DFT results

## Pd5GeP [P4/mmm]
PET-OMAD-S (machine-learned potential) results
bulk modulus B_0: 179 GPa

## Hf3ZrC2Te2 [P3m1]
DFT-PBEsol results
bulk modulus B_0: 154 GPa

## rhombohedral ordered HgSe0.5Te0.5 [#160]
DFT-PBEsol results
bulk modulus B_0: 46 GPa

## tetragonal TaWNb2Si4P4 [#107]
DFT-r2SCAN results
bulk modulus B_0: 187 GPa

## cubic elemental sulfur [#221], under an applied pressure of 1.5 GPa
DFT-PBEsol results
bulk modulus B_0: 104 GPa
experiment: S (amorphous, glassy) at ambient pressure: bulk modulus 7.9 GPa (273 K)

## monoclinic NaAuCl4 [#15]
MACE-MPA-0 (machine-learned potential) results
bulk modulus B_0: 8 GPa

## hexagonal LaCu3Al2 [#191]
PET-MAD-S 1.6 (machine-learned potential) results
bulk modulus B_0: 95 GPa

## rhombohedral Hg3S2Se [#160], in the Cd3S2Se lattice
PET-OMat-S (machine-learned potential) results
bulk modulus B_0: 55 GPa

## trigonal ordered WS0.5Se1.5 [#156]
GFN1-xTB (tight binding) results
bulk modulus B_0: 57 GPa

## tetragonal BiSF [#129]
DFT (LDA) results
bulk modulus B_0: 111 GPa

## tetragonal Pd4Co5 [#139]
PET-OMat-S (machine-learned potential) results
bulk modulus B_0: 154 GPa

## orthorhombic ordered In0.8Al0.2As0.4Sb0.6 [#44]
DFT-PBEsol results
bulk modulus B_0: 49 GPa

## tetragonal Pb3Fe2O4Cl2 [#139]
PET-OMat-S (machine-learned potential) results
bulk modulus B_0: 50 GPa

## trigonal Fe9Al2Zn [#164]
PET-OMat-S (machine-learned potential) results
bulk modulus B_0: 130 GPa

## rhombohedral Zr2AgGa3 [#166]
PET-OMat-S (machine-learned potential) results
bulk modulus B_0: 108 GPa

## monoclinic Mg3Y4Co2 [#10]
SevenNet-0 (machine-learned potential) results
bulk modulus B_0: 49 GPa

## rhombohedral LiAg2MoO3F3 [#146]
PET-OMat-S (machine-learned potential) results
bulk modulus B_0: 56 GPa

## hexagonal SrCuSn [#194]
DFT-PBEsol results
bulk modulus B_0: 47 GPa

## monoclinic Si3TeO8 [#5]
MACE-MPA-0 (machine-learned potential) results
bulk modulus B_0: 23 GPa

## Hf2MoIn [P4/mmm]
DFT-PBEsol results
bulk modulus B_0: 135 GPa

## orthorhombic CaYIr2Ga [#44]
MACE-MPA-0 (machine-learned potential) results
bulk modulus B_0: 105 GPa

## rhombohedral Ag2Cu4Al [#160]
PET-OMat-S (machine-learned potential) results
bulk modulus B_0: 114 GPa

## tetragonal CuGaCl4 [#82]
DFT-r2SCAN results
bulk modulus B_0: 10 GPa

## tetragonal CrV3 [#129]
SevenNet-l3i5 (machine-learned potential) results
bulk modulus B_0: 201 GPa